When W3Au5 (space group Im-3m) is calculated with EAM (force field) (remark: doubtful: the cell and its end members may not have kept one structure), the energy of mixing from W and Au in the Im-3m structure is 514.4 meV/atom.
We ran PET-OMat-S (machine-learned potential) on WAu (space group Pm-3m) and found that its energy of mixing from W and Au in the Im-3m structure is 797.7 meV/atom.
We ran LDA on W3Au (space group Fm-3m) (remark: doubtful: it includes the strain energy of another functional's geometry) and found that its energy of mixing from W and Au in the Im-3m structure is 524.0 meV/atom.